Within PBE0-D3(BJ), the gas-phase reaction Ge(CF3)4 → Ge(CF3)3 + CF3 is found to have a d_reactant(Ge-C), leaving ligand of 2.005 Å, an overall Wiberg-Mayer bond order between the leaving ligand and the rest of the complex of 0.83, a relaxed bond force constant k_relaxed for the bond that dissociates of 228 N/m, a net Bader charge on the leaving group in the reactant of -0.39 e and a D_e (frozen fragment geometries) of 306 kJ mol⁻¹. the gas-phase reaction GeMe3(CH2Ph) → GeMe3 + CH2Ph was studied in PBE0-D3(BJ), where its d_reactant(Ge-C), leaving ligand equals 1.976 Å, its overall Wiberg-Mayer bond order between the leaving ligand and the rest of the complex equals 0.84, its relaxed bond force constant k_relaxed for the bond that dissociates equals 230 N/m, its net Bader charge on the leaving group in the reactant equals -0.41 e and its D_e (frozen fragment geometries) equals 341 kJ mol⁻¹. the gas-phase reaction GeMeCl3 → GeCl3 + Me was studied in PBE0-D3(BJ), where its d_reactant(Ge-C), leaving ligand equals 1.919 Å, its overall Wiberg-Mayer bond order between the leaving ligand and the rest of the complex equals 0.90, its relaxed bond force constant k_relaxed for the bond that dissociates equals 278 N/m, its net Bader charge on the leaving group in the reactant equals -0.24 e and its D_e (frozen fragment geometries) equals 361 kJ mol⁻¹. Within PBE0-D3(BJ), the gas-phase reaction Ge(CF3)Cl3 → GeCl3 + CF3 is found to have a d_reactant(Ge-C), leaving ligand of 2.008 Å, an overall Wiberg-Mayer bond order between the leaving ligand and the rest of the complex of 0.74, a relaxed bond force constant k_relaxed for the bond that dissociates of 229 N/m, a net Bader charge on the leaving group in the reactant of -0.36 e and a D_e (frozen fragment geometries) of 282 kJ mol⁻¹.